DFT results

[MS-PBEl] SrRhAl4Si2 (space group P4/mmm, #123): density of states within about 0.4 eV of the Fermi level = 0.220 states/eV per atom
[SCAN+rVV10] Au4Al3 (1 1 0) (space group I4/mmm, #139), 4.9 Å thick layer (remark: doubtful: it includes the strain energy of another functional's geometry): surface energy = 0.96 J/m2
[HSE] BeZnSe2 (1 1 0) (space group Pmn21, #31), 10.2 Å thick layer: calculated band gap = 2.48 eV
[EAM (force field)] Pt8PdCu2 (space group C2/m, #12): shear modulus (Hill average) = 70.17 GPa, Young's modulus (Hill average) = 193.5 GPa, Poisson's ratio (Hill average) = 0.379, longitudinal speed of sound in a polycrystal = 4.346 km/s, transverse speed of sound in a polycrystal = 1.919 km/s, elastic Debye temperature = 266.2 K